First-principles data

According to r2SCAN-D4/SMD//B3LYP-D4 with 12 explicit outer waters, [Cu(H2O)6]²⁺ + C3H5NO2S²⁻ = [Cu(C3H5NO2S)(H2O)3] + 3 H2O (aqueous) (ligand, in any protonation state: L-cysteinate) (remark: the same calculation in ωB97M-V/SMD missed its lab check; the method's mean absolute error on like measurements is 1.9 log units) has a log10 of the stability constant at 25 °C of 23.2.

According to r2SCAN+rVV10, Al(111) + 4.8 F/nm² (adsorbed on the bare surface) (0.83 nm² surface cell) (remark: a rebuilt layer, which a real surface needn't reach; from a provisional projection) has a mean ICOHP of the intact Al–Al back bonds before modification, for surface Al bonded to 1 F of the added atoms of -1.96 eV and a post-modification mean ICOHP of surviving Al-Al back bonds at surface Al bonded to 1 added F of -1.89 eV.

At the r2SCAN+rVV10 level, polar orthorhombic (Pca21) HfO2 with In on 6.25% of the cation sites and compensating vacancies on 1.56% of the O sites ((001) film at 0% biaxial strain, one quasi-random Hf30In2O63 cell) shows a mass density ρ of 10.274 g/cm³ and an effective frequency of the polar phonons of 309 1/cm.

At the HSE06 level, a S-for-N substitution (SN) in β-trisilicon tetranitride (charge -2, spin 1/2, on the N site with 3 Si at a mean 1.74 Å, about C1 symmetry, nucleus: Si with 3 N at 1.80 to 1.87 Å, 1 S at 2.22 Å and 1 Si at 2.44 Å, 2.87 Å from the atom with the most spin) (remark: this charge is never the stable one) shows a site spin magnetisation (Voronoi-cell integration) of 0.122 electrons, a PAW-sphere s spin population of the atom of 0.008 electrons, a p-projected spin magnetization within the atom's PAW sphere of 0.024 electrons and a d-projected spin magnetization within the atom's PAW sphere of 0.017 electrons.

At the LAK level, interstitial oxygen in a stack of amorphous HfO2 sandwiched between TiN(001) electrodes with 5.2 more O atoms per nm² (at interface 1, 4.3 Å from the electrode's outer plane, in amorphous HfO2, 8.6×10¹³ per cm²) (remark: one site in one model; includes a wider rearrangement of the stack; another form of the defect shifts it differently; only its sign was checked against measurements) shows a shift in electron barrier height (positive if the EWF increases) of 0.50 eV.

According to r2SCAN+rVV10//rev-vdW-DF2, the reaction Ru(acac)2(CO)* → Ru(acac)(CO)* + acac* on Al-terminated RuAl(100) (acac: acetylacetonate) (remark: the same calculation in rev-vdW-DF2 missed its lab check; no saddle was found on the path) has an energy barrier of the proposed pathway from the adsorbed reactant of 0.47 eV.

At the r²SCAN level, an O atom (bonded to 1 In, 2 Ga and 1 Zn; 2.96 Å from the defect) at interstitial H (charge -1; as a hydroxyl; nearest metals Ga at 2.3 Å, Ga at 2.4 Å, Ga at 3.0 Å, Ga at 3.0 Å and Ga at 3.1 Å) in InGaZnO4 (amorphous, low density, 5.53 g/cm³) (remark: not checked against measurements; a learned potential made the glass; metals trap two of the electrons, and in HSE06 such forms are almost never as stable as charge +1; includes a lasting rearrangement of the glass; without the cell's charged background, about 0.2 eV higher per unit of positive charge; with the core hole its sign may differ) shows an initial-state oxygen 1s core-electron binding energy minus its mean value in the film without defects of 1.30 eV and an initial-state O 1s core-level binding energy shift relative to the same atom in the defect-free structure of 0.44 eV.

At the r²SCAN level, a N-for-O substitution (NO) in θ-aluminium oxide (global-minimum configuration found for each charge state) (remark: not checked against measurements) shows a relaxation volume at charge -1, Fermi level at the top of the valence band of 3.6 Å³, a defect relaxation volume in charge state -1 at E_F = E_CBM of -3.6 Å³, a linear strain dependence of the formation energy under in-plane biaxial tension on (001), defect charge -1, Fermi level pinned at the valence band edge of -82 meV/% and a slope of defect formation energy vs. tensile strain, uniaxial stress along [100], charge -1, Fermi level at the valence band edge of -31 meV/%.

At the scalar-relativistic ωB97M-V level, the magnesium–tantalum neutral-atom pair in isolation (lowest electronic state found, relative to the separated-atom limit) (remark: not checked against measurements) shows an interatomic potential at 0.6 Å of 692.1 eV, an interatomic potential at 0.7 Å of 400.9 eV and an interatomic potential at 0.8 Å of 248.6 eV.

According to PBEsol, the step running along [01-1] that results from misorientation towards (111) on the (211) surface of molybdenum (space group Im-3m, cubic) (obtained from the unreconstructed stepped (322) surface with single-layer steps and 9.0 Å terraces) has a step relaxation energy per period (unrelaxed minus relaxed) of 105 meV, a number of extra broken bonds per step period relative to the terraces (3.25 Å cutoff) of 1.33, a unit cell length along the step edge of 4.42 Å and a step height of 1.28 Å.

At the rev-vdW-DF2 level, the reaction CH3OH* → CH2OH* + H* on Rh(111) precovered with 6.0 CO per nm² (1.01 nm² cell) (remark: this method missed its lab check on clean surfaces' barriers) shows an activation energy from the adsorbed reactant of 0.73 eV, a reverse activation energy relative to the separately adsorbed products of 0.70 eV and a change in transition-state energy from the clean surface, with both energies relative to the gas of -0.38 eV.

According to r²SCAN, an intrinsic stacking fault (ISF) on the (111) plane of random zincblende GaAs0.25P0.75 (no solute redistribution) has a rigid-body expansion along the fault-plane normal of 0.033 Å.

At the transition-state theory on HSE06-D3(BJ)//r2SCAN+rVV10 level, the reaction aniline → NHPh* + H* (by N-H scission) on a-MoO3 surface (4.1 OH nm⁻²) representing the native oxide of molybdenum (1.46 nm² periodic slab, gas held at 10 Pa) (remark: r2SCAN+rVV10 missed its lab check on sticking probabilities; a spin crossing wasn't calculated; an electron probably moves on adsorption; its electronic state is in doubt; one patch of a glass that a learned potential made; the adsorbed molecule is an ion; the path was followed in a higher electronic state; with estimated vibrations) shows a log10 k_fwd (k_fwd in s⁻¹, adsorbed reactant) at 250 °C of -3.5.

According to PBEsol ΔSCF on r2SCAN+rVV10 geometries, a C atom (bonded to 3 H and C; one of 2 alike) of intact adsorbed ZnEt2 on bare MgO (100) substrate (adsorption density 0.71 nm⁻²) (remark: its lab check passed, but had no case like this) has a C 1s binding energy (referenced to the vacuum level of the adsorbate-free surface, calibrated to one measured line) of 289.05 eV.

According to LDA on r2SCAN+rVV10 geometries, a free-standing (001) film of 6 cation layers cut from brookite (Pbca) TiO2 (indexed on a 9.2 × 5.4 × 5.1 Å cell, bare) (remark: not checked against measurements) has a surface energy (mean of both faces) of 1.33 J/m² and an absolute vacuum-level difference between the two surfaces of 0.00 eV.

At the r2SCAN+rVV10 level, t-HfO2:Mg (P42/nmc) with 3.12% Mg on the cation sublattice and 1.56% charge-compensating V_O on the O sublattice (in-plane cell vectors of the polar phase's (001) plane scaled by -2% biaxial strain, own orientation of lowest energy, one special quasi-random Hf31MgO63 cell) (remark: not checked against measurements) shows a smallest of the three pseudocubic lattice parameters of 4.915 Å, an intermediate edge length of the pseudocubic cell of 5.118 Å and a longest cell edge in the pseudocubic setting of 5.190 Å.